## cubic ordered In<sub>0.75</sub>Al<sub>0.25</sub>As (space group P-43m), Mn interstitial defect, an ordered alloy
r²SCAN+rVV10 results
remark: a lower state may be missing
no. of unpaired e⁻ (charge +2): 5
m<sub>loc</sub>(Mn), q = +2, PAW-sphere projection: 4.16 μB

## V_Ga near the HfO<sub>2</sub>/(0001)-oriented GaN interface, 1.6 Å into the GaN from interface 2, the N face, (000-1), of GaN against HfO2, at a site bonded to 4 N
r2SCAN results
remark: one site in one model; the defect moves or rebonds away from this site; includes a wider rearrangement of the stack; not converged with the cell's size; the same calculation in HSE06 missed its lab check
effective correlation energy U_eff at charge state +3: -0.02 eV

## Ge(111) with a monolayer of H (one on each outermost Ge atom), etch step Cl2(g) → Cl (on a further Ge) + Cl (on a further Ge), with the surface's Ge-Ge and Ge-Ge parted, and Ge-H formed (the first reaction of Cl2 near the Ge-Ge back bond of (*Ge)GeCl3; once the site has reacted with 2 HCl), 1.25 nm² cell
r²SCAN+rVV10 results
remark: this method missed its lab check on barriers; another bond may react more easily
ΔE‡ relative to the adsorbed reactants: 0.62 eV
energy of the transition state with respect to the infinitely separated reactants: 0.30 eV
activation energy of the reverse reaction: 1.12 eV
overall activation energy (maximum energy increase from any state to any subsequent state): 0.62 eV

## silicon vacancy near the interface of SiO<sub>2</sub> with the (001) surface of relaxed Si<sub>0.5</sub>Ge<sub>0.5</sub>, 0.8 Å into the Si0.5Ge0.5 from interface 2, at a site bonded to 1 Ge + 2 O + 1 Si
HSE06 results
remark: one site in one model
net spin magnetic moment in charge state +1: 1 μB
minimum cross-vacancy O-Si distance, q = +1: 1.64 angstrom
largest atomic Hirshfeld spin population, on Ge, charge state +1: 0.47 μB

## rhombohedral gallia (Ga<sub>2</sub>O<sub>3</sub>) (space group R-3c), corundum-type structure, in tension along [0001], other stresses relaxed
r2SCAN results
smallest Christoffel matrix eigenvalue ρv² over all directions at 10% tensile strain: 14.5 GPa

## 2H-WS2 (P63/mmc) with Sb on 1% of the S sites (3.7×10²⁰ cm⁻³), bulk layered crystal, periodic array of neutral dopants, at the undoped r2SCAN+rVV10 lattice
r²SCAN+rVV10 results
remark: not checked against measurements
mean lattice strain Δa/a on cell relaxation: 0.091 %
relative change in lattice parameter c on relaxing the cell: -0.044 %
linear strain transverse to c on releasing the cell constraint: 0.158 %
ratio of linear lattice strain to dopant concentration, ε/N: 2.46 Å³
calculated E<sub>g</sub>(strained) − E<sub>g</sub>(unstrained) for the dopant-induced lattice strain alone: -0.004 eV

## gaseous Co(CO)2(NO)(PH3), name: dicarbonyl(nitrosyl)(phosphine)cobalt
G0W0@ωB97X-D3(BJ)//ωB97X-D3(BJ) results
remark: not checked against measurements; spin-contaminated
electron binding energy of occupied level 25, numbered downward from the highest with degenerate levels taken together: 34.9 eV
electron binding energy of occupied level 26, numbered downward from the highest with degenerate levels taken together: 35.7 eV

## amorphous phase of In-Ga-Zn-O with 2:3:1 cation stoichiometry, O atom (neighbours Ga at 1.95 Å (which has 5 O), In at 2.18 Å (6 O), In at 2.18 Å (6 O), In at 2.32 Å (5 O)), defect-free, quenched sample 4, 1 eV broadening, energy scale calibrated to ZnO's measured peak
LAK with a full core hole on r²SCAN geometries results
remark: not checked against measurements; a learned potential made the glass
maximum cross-section σ<sub>max</sub> of the 1st of 3 O K-edge absorption peaks: 0.89 Mb
O K-edge XAS peak cross-section (peak 2 of 3): 0.89 Mb
peak absorption cross section σ<sub>peak</sub> at the oxygen K edge (3rd peak out of 3): 0.35 Mb

## the aqueous equilibrium [Ti(H2O)6]³⁺ + C2H4O7P2⁴⁻ ⇌ [Ti(C2H5O7P2)(OH)(H2O)3]⁻ + 2 H2O, ligand, in any protonation state: 1-hydroxyethane-1,1-diphosphonate
PBE0-D3(BJ)/SMD//B3LYP-D4 with 12 explicit outer waters results
remark: the same calculation in ωB97M-V/SMD missed its lab check; the method's mean absolute error on like measurements is 3.3 log units
log₁₀ K<sub>bind</sub> (25 °C): 22.8

## aqueous conversion of [WCl(OH)3(H2O)2] (distorted octahedral, triplet) to [WOCl(OH)(H2O)3] (octahedral, singlet), balanced by liquid water
LC-ωPBE-D3(BJ)/SMD//B3LYP-D4 with no outer waters results
remark: not checked against measurements
ΔG°(25 °C): 64.8 kJ mol⁻¹

## bare monoclinic HfO2(001), O atom (bonded to C, and to Hf of the surface) of intact adsorbed CO, coverage 0.95 per nm²
HSE06 ΔSCF on r²SCAN+rVV10 geometries results
remark: its lab check passed, but had no case like this; the surface is metastable, as it has a lower form; a bond of the surface opens
O 1s core ionization energy (relative to the vacuum level of the surface with no adsorbate, calibrated using one experimental peak): 537.99 eV
O 1s binding energy shift relative to the substrate peak: 1.95 eV

## zinc-blende gallium(III) phosphide, Cd-Zn pair (Cd<sub>Ga</sub>–Zn<sub>Ga</sub>), in its lowest form at each charge
DD-r²SCAN results
remark: the pair may not be bound; not checked against measurements
ΔV<sub>rel</sub> (q = -2, E<sub>F</sub> = E<sub>V</sub>): 8.9 Å³
relaxation volume for q = -2, E<sub>F</sub> at the CBM: 14.6 Å³
minimum dE_f/dε over defect orientations for biaxial tensile strain in the (001) plane, q = -2, E<sub>F</sub> at the VBM: -60 meV/%
maximum dE_f/dε over defect orientations for biaxial tensile strain in the (001) plane, q = -2, E<sub>F</sub> at the VBM: -52 meV/%
strain sensitivity of the defect formation energy under [110] uniaxial tensile stress, signed minimum over orientations (q = -2, Fermi level at VBM): -29 meV/%
maximum strain derivative of the defect formation energy over orientations, uniaxial tension along [110], charge state -2, Fermi level at the VBM: -25 meV/%

## gaseous CoCp(PF3), name: (cyclopentadienyl)(trifluorophosphine)cobalt
B2GP-PLYP-D3(BJ)//ωB97X-D3(BJ) results
remark: not checked against measurements; spin-contaminated
AEA: 0.69 eV
vertical electron detachment energy of the anion: 1.45 eV

## dried non-crystalline SiO<sub>2</sub> with strained, surface-exposed Si and free OH at an areal density of 1.4 nm⁻², N atom (bonded to 2 C and Zr, and to Si of the surface) of intact adsorbed Zr(NEtMe)4, coverage 0.69 per nm²
HSE06 ΔSCF on r²SCAN+rVV10 geometries results
remark: not checked against measurements; one small patch, and a learned potential made the glass; the surface is metastable, as it has a lower form; at best metastable, as a reacted form is lower
N 1s binding energy shift relative to N bonded to 2 C and Zr in gas-phase TEMAZ: 1.92 eV

## zinc-blende SiGe (space group F-43m), Sn on Ge's site next to a vacancy of Si, an ordered alloy, charge -1, spin 1/2, about Cs symmetry
DD-PBE0 on HSE06 geometries results
remark: sensitive to the k-mesh
total net spin on germanium atoms: 0.55 electrons
total net spin on silicon atoms: 0.45 electrons
total net spin on tin atoms: 0.01 electrons

## pristine (10-10)-oriented slab of wurtzite-phase ZnO, Cl atom (bonded to 2 Zn of the surface; Cl-surface Zn 2.20 to 2.52 Å) of the adsorbed product of the step TiCl3* → TiCl2* + Cl* (earlier: TiCl4 dissociates at its bond to Cl), coverage 0.75 per nm²
PBEsol ΔSCF on r²SCAN+rVV10 geometries results
remark: not checked against measurements; the product may have lower forms
E<sub>B</sub>(Cl 2p3/2) − E<sub>B</sub>(Cl 2p3/2, Cl bonded to Ti in TiCl<sub>4</sub> gas): -2.11 eV

## theta-Al2O3 (space group C2/m), N on O's site, charge +2, at a 3-fold site of O, C1 symmetry, atom: the defect's N, with 1 O and 2 Al as neighbours
r2SCAN results
Einstein frequency along the stiffest axis (all other atoms fixed): 813 cm-1
middle principal Einstein frequency of the atom with the rest of the lattice held fixed: 641 cm-1
ν̃_E (softest axis, all other atoms fixed): 393 cm-1

## single Ni adatom on Ni(111) with the in-plane lattice expanded by 3% in both directions
transition-state theory on r²SCAN+rVV10 with RPBE's prefactor results
remark: not checked against measurements
surface-diffusion hop rate per path, lowest-barrier direction, 25 °C: 7.4e+10 s⁻¹

## 4H-SiC (space group P63mc), P on Si's site next to vanadium (V, which isn't a vacancy) on Si's site, 4H polytype, charge 0, spin 1, on the quasi-cubic site of Si and the quasi-cubic site of Si, about C1 symmetry, nucleus: V with 4 C at 2.01 to 2.06 Å, part of the defect and with the most spin
r²SCAN on HSE06 geometries results
remark: transition-metal guests' couplings missed their lab check; the orbital term is left out, and may be large
A<sub>iso</sub>(⁵¹V): -18.5 MHz
vanadium-51 axial hyperfine parameter b (with A∥ = a + 2b): 7.21 MHz

## defect complex of an oxygen vacancy and an added hydrogen atom near the a-La<sub>2</sub>O<sub>3</sub>/a-SiO<sub>2</sub> heterointerface, 6.0 Å into the amorphous SiO2 from interface 1
HSE06 results
remark: one site in one model; the passivant doesn't stay bonded at the defect; includes a wider rearrangement of the stack; its depth differs with its charge; not checked against measurements
H dissociation energy to interstitial H 3.5 Å into a-SiO<sub>2</sub>, E<sub>F</sub> at the VBM of a-La<sub>2</sub>O<sub>3</sub>: 2.02 eV

## the gas-phase ligand exchange Nb(CH3O)5 + SiH3N(CH3)2 → Nb(N(CH3)2)(CH3O)4 + SiH3OCH3
ωB97X-D3(BJ) results
length of the reacting Nb–O bond in the first reactant: 1.90 angstrom
MBO(Nb–O) for the reacting bond in the first reactant: 0.96
atomic charge of Nb in the first reactant from Hirshfeld population analysis: 1.00 e
Si–N bond length (reacting bond, second reactant): 1.72 angstrom
Si-N Mayer BO (reacting bond, reactant 2): 1.11
Hirshfeld charge of the silicon atom in the second reactant: 0.34 e

## NH<sub>2</sub>/H-terminated Si(100)-(2×1) (one of each per dimer, all NH<sub>2</sub> on the same side of the dimer row), F atom (in C4F6; bonded to C; one of 6 alike) of reacted hexafluorobutadiene (turned into C4H4F6N2 (with H4N2 from the slab, on Si)), coverage 0.85 per nm²
r²SCAN+rVV10 results
remark: other products may be lower
fluorine–carbon bond length: 1.39 angstrom
vertical distance above the highest heavy atom of the adsorbate-free surface: 1.9 angstrom

## fluorinated (-111) surface of monoclinic ZrO<sub>2</sub> with 18.0 F atoms per nm², reaction Zr(CF3COO)3* + F* → Zr vacancy + ZrF(CF3COO)3(g) at a top Zr atom (originally bonded to 6 F; already out on the surface, 6.4 Å from its lattice site), in a rebuilt form of the surface, 1.33 nm² cell
rev-vdW-DF2//r²SCAN+rVV10 results
remark: not checked against measurements; includes a rearrangement of the surface; the surface has many rebuilt forms, and lower ones may exist; the surface is metastable, as it has a lower form
etch product desorption energy: 3.25 eV

## baddeleyite (zirconium oxide), Ga-La pair (Ga<sub>Zr</sub>–La<sub>Zr</sub>), charge -2, atom: O with 1 Ga at 1.89 Å, 1 Zr at 2.06 Å and 1 La at 2.30 Å, 1.9 Å from the defect
HSE06 ΔSCF on r²SCAN geometries results
remark: such values missed their lab check
ΔE<sub>B</sub>(O 1s) relative to the same site in the perfect lattice: -0.82 eV
O 1s core-level shift with respect to the site-averaged pristine bulk value: -1.07 eV